Cr₃ReFe₂Al₂ (Fmmm) | DFT (PBEsol) (remark: doubtful: the cell and its end members may not have kept one structure) | mixing energy relative to Cr₂FeAl and Re₂FeAl in the Pmmm structure: -39.40 meV atom⁻¹